Computed values

formula, system, method, remark, activation energy from the adsorbed reactant [eV]
reaction (CH3)2NNH2* → N(CH3)2* + NH2* on Ru(0001) precovered with 1.3 cod per nm², "1.59 nm² cell, cod: 1,5-cyclooctadiene", optB88-vdW//rev-vdW-DF2, the same calculation in rev-vdW-DF2 missed its lab check on clean surfaces' barriers, 0.23